1. corundum (Al2O3), silicon–hydrogen defect pair (Si_{Al}–H_{i}), charge -1, spin 1/2, about C3 symmetry, nucleus: Al with 6 O at 1.88 to 1.96 Å, 3.1 Å from the atom with the most spin: DD-PBE0 on HSE06 geometries ²⁷Al quadrupolar coupling constant 2.15 MHz, Voronoi spin population of the atom 0.000 electrons
2. wurtzite AlN (space group P63mc), vacancy of Al, charge -2, spin 1/2, about Cs symmetry, nucleus: Al with 4 N at 1.86 to 1.90 Å, 1.88 Å from the atom with the most spin: PBEsol on HSE06 geometries ²⁷Al quadrupolar coupling constant -4.75 MHz, Voronoi spin population of the atom 0.004 electrons